First-principles data

Ba/Nb co-substituted Hf0.5Zr0.5O2 (monoclinic, P21/c) with cation fractions of 6.25% and 12.5%, respectively, zero pressure, one Hf13Zr13Nb4Ba2O64 SQS; r²SCAN+rVV10 (remark: the monoclinic phase is strongly distorted); CN_eff(Ba): 7.2; mean bond length around Ba: 2.529 Å; CN_eff(O): 3.0; mean bond length around O: 2.109 Å